Computed values

| Compound | Space group | Method | Result |
|---|---|---|---|
| Rb$_6$AmO$_6$ | #148 | r2SCAN | electron DOS effective mass 10 mₑ; electron effective density of states (Nc) at 300 K 8e+20 cm^-3; energy of the next same-spin conduction band above the lowest conduction band 0.73 eV; exchange splitting between the conduction band minima of the two spin channels 1.36 eV; hole mass 10 mₑ; effective hole mass for density of states calculations 8.7 mₑ |
| ScCr$_3$O$_9$ | #9 | r2SCAN+U | electron DOS effective mass 6.3 mₑ; electron effective density of states (Nc) at 300 K 4e+20 cm^-3; energy of the next same-spin conduction band above the lowest conduction band 0.07 eV; hole mass 14 mₑ; effective hole mass for density of states calculations 12 mₑ; effective density of states for holes at T = 300 K 1e+21 cm^-3 |
| CsCmTe2 | P63/mmc | r2SCAN+rVV10 | electron DOS effective mass 0.83 mₑ; electron effective density of states (Nc) at 300 K 1.9e+19 cm^-3; energy of the next same-spin conduction band above the lowest conduction band 0.00 eV; hole mass 0.76 mₑ; effective hole mass for density of states calculations 1.9 mₑ; effective density of states for holes at T = 300 K 6.6e+19 cm^-3 |
| sodium octahydridotriborate (NaB$_3$H$_8$) | #31 | r2SCAN+rVV10 | electron DOS effective mass 3.1 mₑ; electron effective density of states (Nc) at 300 K 1.4e+20 cm^-3; CB1–CB2 separation 0.48 eV; hole mass 2.5 mₑ; effective hole mass for density of states calculations 4.8 mₑ; effective density of states for holes at T = 300 K 2.6e+20 cm^-3 |
| ZnNiMoO(PO$_4$)$_2$ | #62 | r2SCAN+U | electron DOS effective mass 7.8 mₑ; electron effective density of states (Nc) at 300 K 5.5e+20 cm^-3; energy of the next same-spin conduction band above the lowest conduction band 0.00 eV; exchange splitting between the conduction band minima of the two spin channels 0.61 eV; hole mass 2.5 mₑ; effective hole mass for density of states calculations 2.8 mₑ |
| Sr4CoFeO8 | Cmmm | r2SCAN+U | electron DOS effective mass 1.2 mₑ; electron effective density of states (Nc) at 300 K 3.3e+19 cm^-3; energy of the next same-spin conduction band above the lowest conduction band 0.09 eV; exchange splitting between the conduction band minima of the two spin channels 0.50 eV; hole mass 0.59 mₑ; effective hole mass for density of states calculations 0.44 mₑ |
| Cs$_2$RbCa$_2$Cl$_7$ | #139 | r2SCAN+rVV10 | electron DOS effective mass 0.45 mₑ; electron effective density of states (Nc) at 300 K 7.6e+18 cm^-3; CB1–CB2 separation 0.25 eV; hole mass 6.2 mₑ; effective hole mass for density of states calculations 11 mₑ; effective density of states for holes at T = 300 K 9.2e+20 cm^-3 |
| Tl$_2$HoYSe$_4$ | #10 | r2SCAN+rVV10 | electron DOS effective mass 2.9 mₑ; electron effective density of states (Nc) at 300 K 1.2e+20 cm^-3; CB1–CB2 separation 0.00 eV; hole mass 0.28 mₑ; effective hole mass for density of states calculations 0.31 mₑ; effective density of states for holes at T = 300 K 4.3e+18 cm^-3 |